Task: estimate the r2SCAN+rVV10//rev-vdW-DF2 result for the reaction OH* → H* + O* on Rh(211) precovered with 7.5 C per nm² (1.07 nm² cell) (remark: the same calculation in rev-vdW-DF2 missed its lab check on clean surfaces' barriers; the surface itself rearranges; the search may have missed a lower arrangement of the layer; may include a further rebuilding of the surface; the slab's lower magnetic state isn't used).
Answer: activation energy (Ea) relative to the adsorbed reactant state 1.35 eV, reverse activation barrier from the separately adsorbed products 1.33 eV and change in transition-state energy from the clean surface, with both energies relative to the gas 0.75 eV

Q: What does r2SCAN+rVV10//rev-vdW-DF2 give for SiFI3* → SiI3* + F* on the Si-terminated Mo5Si3(110) surface (remark: the same calculation in rev-vdW-DF2 missed its lab check; the path may rise further; only an estimate, as no saddle converged; further bonds break past the saddle)?
A: The activation energy (Ea) relative to the adsorbed reactant state is 0.05 eV and the apparent activation barrier, referenced to the gas-phase reactant is -0.73 eV.

Q: What does rev-vdW-DF2 give for the reaction Al(EtCp)(CH3)* → Al(CH3)* + (EtCp)* on Al-terminated Ni2Al3(10-11) (remark: this method missed its lab check; an adsorbate's ring lies on the surface, and has nearly left its metal)?
A: The activation energy (Ea) relative to the adsorbed reactant state is 0.11 eV.

Q: What does rev-vdW-DF2 give for the elementary step ZnI2* + * → ZnI* + I* on Mo(110) (remark: this method missed its lab check; a bond is so stretched that an adsorbate may be little more than its pieces)?
A: The activation energy (Ea) relative to the adsorbed reactant state is 0.03 eV.

Q: What does RPBE//rev-vdW-DF2 give for the bond-breaking step HCOOH* → COOH* + hydrogen adatom on ruthenium (10-15) with a preadsorbed CO density of 8.9 nm⁻² (1.35 nm² cell) (remark: the layer rearranges into a higher form than its reference, and a lower one may exist; the barrier may be too high, as the path starts above the reactants' lowest state; the search may have missed a lower arrangement of the layer; the reactant is unbound in this method, so this means little)?
A: The activation energy (Ea) relative to the adsorbed reactant state is 0.62 eV.

Q: What does rev-vdW-DF2 give for the reaction COH* → CO* + H* on Al/Cu-terminated θ-CuAl2(101) (remark: this method missed its lab check)?
A: The activation energy (Ea) relative to the adsorbed reactant state is 0.49 eV.

Q: What does rev-vdW-DF2 give for surface reaction Mo(CO)6* → Mo(CO)5* + CO* over Si-terminated tetragonal MoSi2(112) pre-covered by 3.6 adsorbed N(CH3)2 per square nanometre (1.65 nm² cell) (remark: this method missed its lab check on clean surfaces' barriers)?
A: The activation energy (Ea) relative to the adsorbed reactant state is 1.59 eV and the apparent activation barrier, referenced to the gas-phase reactant is 1.19 eV.

Task: estimate the rev-vdW-DF2 result for the reaction Ti(N(CH3)2)Cl* → Ti(N(CH3)2)* + Cl* on Si/Ti-terminated Ti5Si3(0001) (remark: this method missed its lab check; the program warned about an electronic state).
Answer: activation energy (Ea) relative to the adsorbed reactant state 0.41 eV

Q: What does RPBE//rev-vdW-DF2 give for the ligand-loss step Al(dmap)I2* → AlI2* + dmap* on the Al-terminated (100) facet of NiAl (dmap: 1-dimethylamino-2-propoxide) (remark: close to its periodic image, so may depend on the cell's size)?
A: The activation energy (Ea) relative to the adsorbed reactant state is 0.58 eV and the apparent activation barrier, referenced to the gas-phase reactant is -0.62 eV.

Q: What does rev-vdW-DF2 give for the reaction HfCpNCl* → HfCpN* + Cl* on Hf/N-terminated HfN(100) (remark: this method missed its lab check)?
A: The activation energy (Ea) relative to the adsorbed reactant state is 0.83 eV.

Task: estimate the r2SCAN+rVV10//rev-vdW-DF2 result for the reaction Ru(Me-amd)(CO)2* → Ru(CO)2* + Me-amd* on Al/Ru-terminated RuAl(110) (Me-amd: N,N'-dimethylacetamidinate) (remark: the same calculation in rev-vdW-DF2 missed its lab check; only an estimate, as no saddle converged; the slab's lower magnetic state isn't used).
Answer: activation energy (Ea) relative to the adsorbed reactant state 0.82 eV

Q: What does optB88-vdW//rev-vdW-DF2 give for SiH3Cl* ⟶ SiH3* + Cl* on a 5.1 nm⁻² F-precovered, Si-terminated IrSi(011) surface (b < a < c) (1.57 nm² cell) (remark: the same calculation in rev-vdW-DF2 missed its lab check on clean surfaces' barriers; it may split as it lands)?
A: The activation energy (Ea) relative to the adsorbed reactant state is 1.78 eV.

Task: estimate the r2SCAN+rVV10//rev-vdW-DF2 result for Zr(C2H4)Br3* → ZrBr3* + C2H4* on aluminum-terminated D0₂₃-phase ZrAl3(110) (remark: the same calculation in rev-vdW-DF2 missed its lab check).
Answer: activation energy (Ea) relative to the adsorbed reactant state 1.02 eV

Q: What does RPBE//rev-vdW-DF2 give for the reaction Ir(EtCp)(chd)* → Ir(cyclo[C(CHCH3)CHCHCHCH])(chd)* + H* on Ir(211) precovered with 7.7 CO per nm² (1.82 nm² cell, chd: 1,3-cyclohexadiene) (remark: an adsorbate's ring lies on the surface, and has nearly left its metal; the barrier may be far too high, as the path may not begin at the reactant's lowest pose; the reactant is unbound in this method, so this means little)?
A: The activation energy (Ea) relative to the adsorbed reactant state is 2.18 eV.

Q: What does rev-vdW-DF2 give for the reaction SiH2I2* → SiH2I* + I* on Si-terminated PtSi(011) (axes b < a < c) precovered with 3.8 CH3 per nm² (1.58 nm² cell) (remark: this method missed its lab check on clean surfaces' barriers)?
A: The activation energy (Ea) relative to the adsorbed reactant state is 0.12 eV, the reverse activation barrier from the separately adsorbed products is 1.70 eV and the apparent activation barrier, referenced to the gas-phase reactant is -0.46 eV.

Task: estimate the rev-vdW-DF2 result for Rh(CH2CHCH2)(CO)2* dissociation to Rh(CH2CCH2)(CO)2* + H* on the Si-terminated (011) surface of MnP-type RhSi, axes ordered b < a < c, with a precoverage of 12.6 Si per nm² (1.58 nm² cell) (remark: this method missed its lab check on clean surfaces' barriers; an adsorbed state may be short-lived; the barrier may be too high, as the path starts above the reactants' lowest state; the search may have missed a lower arrangement of the layer).
Answer: activation energy (Ea) relative to the adsorbed reactant state 2.00 eV

Task: estimate the rev-vdW-DF2 result for the reaction Al(hfac)(CH3)2* → Al(hfac)(CH3)* + CH3* on Al/Cu-terminated η2-CuAl(001) (axes b < c < a) (hfac: hexafluoroacetylacetonate) (remark: this method missed its lab check).
Answer: activation energy (Ea) relative to the adsorbed reactant state 0.58 eV and apparent activation barrier, referenced to the gas-phase reactant -2.19 eV

Task: estimate the r2SCAN+rVV10//rev-vdW-DF2 result for the N-loss step CH2N* → CH2* + N* on the ScSi(010) slab (Sc/Si-terminated, bulk cell edges c < a < b) (remark: the same calculation in rev-vdW-DF2 missed its lab check).
Answer: activation energy (Ea) relative to the adsorbed reactant state 1.19 eV

Task: estimate the rev-vdW-DF2 result for decomposition of SiH2Cl2* to SiH2Cl* + Cl* on Co/Si-terminated CoSi(100) preloaded with 1.9 (Cp)/nm² (1.56 nm² cell) (remark: this method missed its lab check on clean surfaces' barriers; the barrier may be too high, as the path starts above the reactants' lowest state).
Answer: activation energy (Ea) relative to the adsorbed reactant state 0.50 eV, reverse activation barrier from the separately adsorbed products 0.57 eV and apparent activation barrier, referenced to the gas-phase reactant -1.38 eV

Task: estimate the RPBE//rev-vdW-DF2 result for the SiH2CH3–H bond-breaking step SiH3CH3* → SiH2CH3* + H* on Si-terminated NiSi2(111) with 1.7 PF3 nm⁻² preadsorbed (1.15 nm² cell) (remark: the reactant is unbound in this method, so this means little).
Answer: activation energy (Ea) relative to the adsorbed reactant state 1.10 eV

Q: What does rev-vdW-DF2 give for the reaction cyclo[C(CH)CHCHCHCH]* → cyclo[CCHCHCHCH]* + CH* on Si-terminated HfSi(210) (axes b < c < a) (remark: this method missed its lab check)?
A: The activation energy (Ea) relative to the adsorbed reactant state is 1.56 eV.

Task: estimate the optB88-vdW//rev-vdW-DF2 result for the reaction H2* → 2 H* on Si-terminated CoSi2(111) precovered with 10.8 H per nm² (1.12 nm² cell) (remark: the same calculation in rev-vdW-DF2 missed its lab check on clean surfaces' barriers).
Answer: activation energy (Ea) relative to the adsorbed reactant state 1.03 eV, reverse activation barrier from the separately adsorbed products 1.58 eV and apparent activation barrier, referenced to the gas-phase reactant 0.95 eV

Q: What does RPBE//rev-vdW-DF2 give for the reaction Al(CH3CH(CH2)CH3)3* → Al(CH3CH(CH2)CH3)2* + CH3CH(CH2)CH3* on Al/Sc-terminated Al3Sc(111) precovered with 2.5 (Cp) per nm² (2.03 nm² cell) (remark: the surface itself rearranges; the reactant is unbound in this method, so this means little)?
A: The activation energy (Ea) relative to the adsorbed reactant state is 1.51 eV.

Q: What does r2SCAN+rVV10//rev-vdW-DF2 give for the reaction NiCp(NO)* → Ni(cyclo[CCHCHCHCH])(NO)* + H* on Ni/Si-terminated NiSi(111) precovered with 2.6 H per nm² (1.16 nm² cell) (remark: the same calculation in rev-vdW-DF2 missed its lab check on clean surfaces' barriers; the layer rearranges into a higher form than its reference, and a lower one may exist)?
A: The activation energy (Ea) relative to the adsorbed reactant state is 1.69 eV, the apparent activation barrier, referenced to the gas-phase reactant is -1.15 eV and the change in transition-state energy from the clean surface, with both energies relative to the gas is 0.43 eV.